Calculated properties

formula; symmetry; method; calculated Eg [eV]
Ca3Ga2Sn2GeO12; I41/acd; HSE06; 4.52
Ta2NaRbO6; P4/mmm, no. 123; HSE06; 3.62